bare buckled-dimer Si(100), p(2×2) cell, following bromine adsorption to 5.1 × 10¹⁴ cm⁻², 1.18 nm² surface cell by r2SCAN+rVV10 (remark: from a provisional projection) -> mean Br-Si ICOHP (added Br bonded to 1 Si) -6.43 eV, mean Br-Si bond order ICOBI (added Br bonded to 1 Si) 0.94
originally pristine α-quartz SiO2(0001) siloxane surface that has adsorbed 0.7 HBr per square nanometer, 1.44 nm² surface cell by r2SCAN+rVV10 (remark: a rebuilt layer, which a real surface needn't reach; from a provisional projection) -> mean Br-Si ICOHP (added Br bonded to 1 Si) -7.70 eV, mean Br-Si bond order ICOBI (added Br bonded to 1 Si) 0.97